First-principles data

PBEsol+D3(BJ) gives In2Al4As4BiP [P3m1] (at 6 GPa) a density of states within about 0.4 eV of the Fermi level of 0.138 states/eV per atom.
r2SCAN meta-GGA gives Rh2NiAgAl12 [I4/mmm] (at 8 GPa) a density of states within about 0.4 eV of the Fermi level of 0.306 states/eV per atom.
GGA-PBEsol predicts that CrNbHfN<sub>3</sub> [P3m1] (remark: not the ground state) has a density of states within about 0.4 eV of the Fermi level of 0.375 states/eV per atom and a largest spin moment on one atom of 1.947 μB.
GGA-PBEsol gives Nb<sub>3</sub>CS<sub>2</sub> [P-3m1] a density of states within about 0.4 eV of the Fermi level of 0.708 states/eV per atom.
GGA-PBEsol predicts that Ti<sub>2</sub>AlN<sub>3</sub> [P6<sub>3</sub>mc] has a density of states within about 0.4 eV of the Fermi level of 0.394 states/eV per atom.
BLYP predicts that Ca<sub>3</sub>AsTaO<sub>7</sub> [I4mm] (remark: doubtful) has a density of states within about 0.4 eV of the Fermi level of 0.052 states/eV per atom.
vdW-DF-C09 predicts that Ir<sub>3</sub>VO<sub>8</sub> [Cmmm] has a density of states within about 0.4 eV of the Fermi level of 0.460 states/eV per atom, a spin polarisation near the Fermi level of 18.96 % and a largest spin moment on one atom of 0.724 μB.
optB88-vdW predicts that Ta2HfNbCo6Al2 [P3m1] has a density of states within about 0.4 eV of the Fermi level of 1.130 states/eV per atom.
GFN1-xTB (tight binding) gives Ge<sub>5</sub>C<sub>7</sub> [P3m1] (under 2 GPa) a density of states within about 0.4 eV of the Fermi level of 0.180 states/eV per atom.
r2SCAN meta-GGA predicts that Ti4Pt3NiSi8 [Pm] (-1% uniaxial strain along [001]) has a density of states within about 0.4 eV of the Fermi level of 0.523 states/eV per atom.
GFN1-xTB (tight binding) gives NbSSe [P3m1] a density of states within about 0.4 eV of the Fermi level of 1.035 states/eV per atom.
GGA-PBEsol predicts that Hf<sub>2</sub>Zr<sub>5</sub>N<sub>7</sub> [C2/m] (C2/m atomic arrangement with 38% mixed pairs) has a density of states within about 0.4 eV of the Fermi level of 0.313 states/eV per atom.
Experimentally, Fe (γ (fcc), Fm-3m) has an ordered moment of 0.7 μB (for Fe, approximate, metastable γ-Fe at low temperature). LAK gives iron (Fe) [I4/mmm] a density of states within about 0.4 eV of the Fermi level of 1.062 states/eV per atom and a largest spin moment on one atom of 2.590 μB.
GGA-PBE predicts that TaW<sub>3</sub>O<sub>8</sub> [Pmmm] has a density of states within about 0.4 eV of the Fermi level of 0.397 states/eV per atom.
PBEsol+D3(BJ) gives BaSrAu10 [P6/mmm] (-1.6% uniaxial strain along [0001]) a density of states within about 0.4 eV of the Fermi level of 0.388 states/eV per atom.
revPBE predicts that TiNi4As2 [P42/mnm] (+1.5% uniaxial strain along [110]) has a density of states within about 0.4 eV of the Fermi level of 0.816 states/eV per atom.
r2SCAN meta-GGA gives Ti<sub>2</sub>NbN<sub>3</sub> [C2/m] a density of states within about 0.4 eV of the Fermi level of 0.426 states/eV per atom and an energy relative to the C2/m order with 50% unlike pairs of -6.197 meV/atom.
GGA-PBE predicts that Bi3TiAl2O9 [P4/mmm] (remark: doubtful) has a density of states within about 0.4 eV of the Fermi level of 0.183 states/eV per atom.
GGA-PBE gives TaSi<sub>7</sub>C<sub>8</sub> [R3m] ([0001] axis strained uniaxially by +2.4%) (remark: doubtful: the average over energy may be far from the value at the Fermi level itself, and can even change the other way) a density of states within about 0.4 eV of the Fermi level of 0.152 states/eV per atom.
WC predicts that Zr<sub>4</sub>Fe<sub>6</sub>AlSb [P-3m1] (ferromagnetic order) has a density of states within about 0.4 eV of the Fermi level of 0.697 states/eV per atom, a spin polarisation near the Fermi level of -8.55 % and a largest spin moment on one atom of 1.604 μB.
GGA-PBEsol gives WPO<sub>5</sub> [Pnma] ([010] axis strained uniaxially by +2%) (remark: doubtful) a density of states within about 0.4 eV of the Fermi level of 0.360 states/eV per atom.
r2SCAN meta-GGA gives Hf<sub>2</sub>TiN<sub>3</sub> [C2/m] (atomic ordering with Immm symmetry) a density of states within about 0.4 eV of the Fermi level of 0.371 states/eV per atom.
PBE+D3(BJ) predicts that Nb<sub>2</sub>S<sub>2</sub>TeSe [R3m] has a density of states within about 0.4 eV of the Fermi level of 0.754 states/eV per atom.
r2SCAN meta-GGA predicts that Ti<sub>2</sub>RuAl<sub>3</sub> [I-4m2] ((001) plane strained biaxially by +2.4%, remaining dimensions unchanged) has a density of states within about 0.4 eV of the Fermi level of 0.490 states/eV per atom.
GGA-PBEsol gives CuNiSe<sub>2</sub> [P3m1] (+1% isotropic strain within the (0001) plane) a density of states within about 0.4 eV of the Fermi level of 0.550 states/eV per atom, an energy relative to the unstrained cell of 1.678 meV/atom and a mean in-plane stress, positive in tension of 1.654 GPa.
GGA-PBE predicts that Pt<sub>4</sub>SSe<sub>5</sub>Te<sub>2</sub> [P3m1] has a density of states within about 0.4 eV of the Fermi level of 0.291 states/eV per atom.
r2SCAN meta-GGA predicts that RuCo4Si10 [C2/m] has a density of states within about 0.4 eV of the Fermi level of 0.294 states/eV per atom.
r2SCAN meta-GGA predicts that Os<sub>2</sub>B<sub>3</sub>C [Pmn2<sub>1</sub>] (under 8 GPa) has a density of states within about 0.4 eV of the Fermi level of 0.342 states/eV per atom.
DFT-LDA gives Ni<sub>5</sub>AuZn<sub>6</sub> [Pmmm] (+3% isotropic strain within the (100) plane) a density of states within about 0.4 eV of the Fermi level of 0.410 states/eV per atom, an energy relative to the unstrained cell of 5.512 meV/atom and a mean in-plane stress, positive in tension of 1.303 GPa.
GGA-PBE predicts that Hf<sub>3</sub>Ni<sub>2</sub>Si<sub>3</sub> [Cmcm] has a density of states within about 0.4 eV of the Fermi level of 0.488 states/eV per atom.
DFT-LDA predicts that TaVN<sub>2</sub> [P-6] has a density of states within about 0.4 eV of the Fermi level of 0.248 states/eV per atom.
PBE+D3(BJ) predicts that TiSnTe<sub>4</sub> [P-3m1] has a density of states within about 0.4 eV of the Fermi level of 0.582 states/eV per atom.